Within r2SCAN+rVV10, a single O adatom on bare CoSi2(111), ending in a Si-Co-Si trilayer is found to have a distance to the nearest Si atom (at its lowest site) of 1.61 Å, a height above the clean surface's outermost atom (at its lowest site) of 1.09 Å, a Bader charge (at its lowest site) of -1.38 e and a magnitude of its Hirshfeld spin moment (at its lowest site) of 0.00 μB.
one Au atom adsorbed on Si(111) with each topmost Si atom capped by a single F was studied in r2SCAN+rVV10 (remark: the adatom is metastable, as it's lower once it enters or rearranges the surface; may depend on the cell and k-mesh; an idealized termination), where its distance to the nearest Si atom (at its lowest site) equals 2.45 Å, its height above the clean surface's outermost atom (at its lowest site) equals -1.09 Å and its magnitude of its Hirshfeld spin moment (at its lowest site) equals 0.14 μB.